First-principles data

Co (P63/mmc), stretched along [2-1-13], otherwise unconstrained | r2SCAN meta-GGA (remark: not checked against measurements; this functional wrongly puts hcp cobalt above fcc, which may make its peak early; in PBEsol an instability sets in before the peak) | engineering tensile strain at peak stress 7.0 %
MoS2 (P63/mmc), 2H polytype, in tension along [10-10], other stresses relaxed | rev-vdW-DF2 (remark: not checked against measurements) | engineering tensile strain at peak stress 27.5 %